Calculated properties

perovskite CuSeO3 | HSE06 | calculated bandgap energy: 3.1 eV; vs expt.: CuSeO3 (phase not stated): band gap 3.9 eV
C4H14N12O2 in P21/c | r2SCAN+rVV10 shifted to the HSE06 gap | refractive index at 589 nm in a direction 39° from the a axis: 1.70 | refractive index at 589 nm for light polarized along b: 1.71 | n(589 nm) at 49° from c: 2.03
LiMoSiO4 in Cmcm | r2SCAN+U | Neel temperature: 81 K | mean-field transition temperature T_MF: 592 K | θ_CW: -633 K
CeP5O14 in P1 | HSE06 | largest absolute integrated magnetization in any Ce atomic sphere: 0.95 μ_B
LiTl2VBr6 in P-1 | r2SCAN+U+rVV10 shifted to the HSE06 gap | long-wavelength refractive index: 2.07 | high-frequency dielectric constant: 4.30 | refractive index at 589 nm: 2.16 | Δn(λ → ∞): 0.073 | birefringence at a wavelength of 589 nm: 0.094 | threshold energy for direct absorption of 1 per micrometer: 2.80 eV
SrIn2Bi2 in Cmcm | r2SCAN+rVV10 | position of the reflectivity dip: 650 nm | reflectance at the dip minimum: 60 %
FePd9Sb2 in P4/mmm | r²SCAN | magnetization M: 0.4 μB/atom
Sr2SeF2 in I4/mmm | r²SCAN | nearest-neighbour Sr–F distance: 2.46 Å | nearest-neighbour Sr–Se distance: 3.35 Å